[GGA-PBE] AlGaIn4N6 (P3m1), neutral In-site vacancy (site 3 of 4), 36-atom simulation cell: net spin magnetization integrated over the cell = 2.998 Bohr magnetons, largest atomic spin magnetic moment = 0.765 Bohr magnetons
[LDA] scheelite-type hafnium germanate, Hf-site Nb, 1 in every 4 substituted: net spin magnetization integrated over the cell = 1 Bohr magnetons, largest atomic spin magnetic moment = 0.498 Bohr magnetons
[r²SCAN] Ge3Si3N8 (P-6), N-site C (next to 3 Si), x_C = 6.25%: net spin magnetization integrated over the cell = 1 Bohr magnetons, largest atomic spin magnetic moment = 0.394 Bohr magnetons
[GGA-PBE] ZnMgSiO4 (I2_12_12_1), Zn-site Al, 1 in every 4 substituted (remark: doubtful): net spin magnetization integrated over the cell = 0.326 Bohr magnetons, largest atomic spin magnetic moment = 0.049 Bohr magnetons
[rVV10] Mo3WSeTe7 (P3m1), Te-site As (site 5 of 7), 1 in every 28 substituted (remark: doubtful: the moment doesn't fit the electron count, so bands are partly filled on this k-mesh): net spin magnetization integrated over the cell = 0.624 Bohr magnetons, largest atomic spin magnetic moment = 0.080 Bohr magnetons
[GGA-PBE] CuBe3O4 (Amm2), O-site F (next to 4 Be), 1 in every 16 substituted: net spin magnetization integrated over the cell = 2.995 Bohr magnetons, largest atomic spin magnetic moment = 0.480 Bohr magnetons
[LDA] Al3GaB2N6 (Cm), neutral N-site vacancy (site 6 of 6), 36-atom simulation cell: net spin magnetization integrated over the cell = 0.955 Bohr magnetons, largest atomic spin magnetic moment = 0.306 Bohr magnetons
[r²SCAN] dolomite MgCaC2O6, C-site Ga, 1 in every 8 substituted: net spin magnetization integrated over the cell = 1 Bohr magnetons, largest atomic spin magnetic moment = 0.182 Bohr magnetons
[optB88-vdW] ferroelectric orthorhombic zirconium dioxide, neutral Zr-site vacancy, 24-atom simulation cell (remark: doubtful: the moment doesn't fit the electron count, so bands are partly filled on this k-mesh): net spin magnetization integrated over the cell = 2.995 Bohr magnetons, largest atomic spin magnetic moment = 0.729 Bohr magnetons
[PBE+D3(BJ)] rutile GeO2 (P42/mnm), neutral F interstitial, 24-atom cell: net spin magnetization integrated over the cell = 1 Bohr magnetons, largest atomic spin magnetic moment = 0.540 Bohr magnetons
[GGA-PBE] GeSi2O6 (C2), Si-site B, 1 in every 8 substituted: net spin magnetization integrated over the cell = 0.999 Bohr magnetons, largest atomic spin magnetic moment = 0.216 Bohr magnetons
[GGA-PBE] Cd2Zn3S4Se (Cm), As substituting for S (site 4 of 4), 1 in 12 (remark: doubtful): net spin magnetization integrated over the cell = 0.411 Bohr magnetons, largest atomic spin magnetic moment = 0.060 Bohr magnetons
[GGA-PBEsol] AlGaP2 (Pmn2_1), neutral Ga-site vacancy, 32-atom simulation cell (remark: doubtful: the moment doesn't fit the electron count, so bands are partly filled on this k-mesh): net spin magnetization integrated over the cell = 1.869 Bohr magnetons, largest atomic spin magnetic moment = 0.147 Bohr magnetons
[GGA-PBEsol] MnRb2Te2 (C2/c), neutral Rb-site vacancy, 30-atom simulation cell: net spin magnetization integrated over the cell = 29 Bohr magnetons, largest atomic spin magnetic moment = 4.140 Bohr magnetons
[SCAN] NiPd (R-3m), Ni-site Zn, 1 in every 16 substituted (remark: doubtful): net spin magnetization integrated over the cell = 16.36 Bohr magnetons
[GGA-PBEsol] Co4ZrSc (F-43m), Co-site Pd, 1 in every 16 substituted (remark: doubtful): net spin magnetization integrated over the cell = 9.837 Bohr magnetons, largest atomic spin magnetic moment = 0.887 Bohr magnetons
[GGA-PBEsol] CoNi2Al3 (P-3m1), Zn substituting for Al (next to 2 Co and 6 Ni), 1 in 18 (remark: doubtful): net spin magnetization integrated over the cell = 1.17 Bohr magnetons
[r²SCAN] cristobalite-type boron phosphate, B-site Zn, x_Zn = 12.5%: net spin magnetization integrated over the cell = 1 Bohr magnetons, largest atomic spin magnetic moment = 0.140 Bohr magnetons
[LDA] silica (SiO2) (P6_322), Si-site Bi, 1 in every 12 substituted: net spin magnetization integrated over the cell = 1 Bohr magnetons, largest atomic spin magnetic moment = 0.142 Bohr magnetons
[r²SCAN] CsCl-type potassium bromide, neutral H interstitial defect, 32-atom simulation cell: net spin magnetization integrated over the cell = 1 Bohr magnetons, largest atomic spin magnetic moment = 0.312 Bohr magnetons
[PW91] Mg4GeSiO8 (P3m1), Mg-site Ag (site 2 of 2), x_Ag = 25%: net spin magnetization integrated over the cell = 1 Bohr magnetons, largest atomic spin magnetic moment = 0.443 Bohr magnetons
[GGA-PBEsol] CdHgSe2 (P-4m2), Bi substituting for Se, 6.25% Bi (remark: doubtful: the moment doesn't fit the electron count, so bands are partly filled on this k-mesh): net spin magnetization integrated over the cell = 0.587 Bohr magnetons, largest atomic spin magnetic moment = 0.096 Bohr magnetons
[SCAN] Y2La4O9 (P-1), neutral Y-site vacancy, 30-atom simulation cell: net spin magnetization integrated over the cell = 3 Bohr magnetons, largest atomic spin magnetic moment = 0.538 Bohr magnetons
[r²SCAN] Al5PAs2Sb2 (Cm), Sb-site Sn (site 1 of 2), 1 in every 6 substituted (remark: doubtful): net spin magnetization integrated over the cell = 0.331 Bohr magnetons, largest atomic spin magnetic moment = 0.034 Bohr magnetons